We ran LDA on rock-salt GaN [Fm-3m] (-1% uniaxial strain along [001]) and found that its energy relative to the unstrained cell is 0.791 meV/atom and its uniaxial stress, positive in tension is -2.819 GPa.